Calculated properties

Ba2YS3, (10-10) film, about 14 Å thick (on the ordered crystal's own axes), with Sr for the outermost Ba by r2SCAN meta-GGA => E_vac − EF 3.09 eV
tetragonal Ti4MoN4 (1 0 0) [I4/m, no. 87], 9.9 Å slab by DFT (PBEsol) => E_vac − EF 3.10 eV
orthorhombic NbCoP (0 1 0) [Pnma, no. 62], 7.1 Å slab by r2SCAN meta-GGA => E_vac − EF 4.37 eV
Co5CuGa4 [P4/mmm], (110) surface, 8.0 Å film by r2SCAN+rVV10 => E_vac − EF 4.59 eV
trigonal NiAuIn2 (11-20) [P-3m1, no. 164], 4.2 Å slab by r2SCAN meta-GGA => E_vac − EF 4.27 eV
monoclinic Ir7Rh3 (0 1 0) [C2/m, no. 12], 5.7 Å slab by HSE06 hybrid DFT => E_vac − EF 5.28 eV
cubic TbHg (1 1 0) [Pm-3m, no. 221], 5.2 Å slab by DFT (PBEsol) => E_vac − EF 3.29 eV
monoclinic PtVMoSe6 [Cm, no. 8], sheet, number of layers: 2 by HSE06 hybrid DFT => E_vac − EF 5.75 eV